According to HSE, O at a substitutional site next to O at a substitutional site in cubic diamond (carbon) (charge -1, spin 1/2, about Cs symmetry, nucleus: C with 4 C at 1.49 to 1.55 Å, 1.49 Å from the atom with the most spin) has an isotropic ¹³C hyperfine coupling constant of -24.3 MHz, a b(¹³C) (where A∥ = a + 2b) of 0.91 MHz, an integrated spin magnetization in the atom's Voronoi volume of -0.006 electrons, a Ns↑ − Ns↓ in the atom's PAW sphere of -0.004 electrons and a PAW-sphere p spin population of the atom of -0.017 electrons.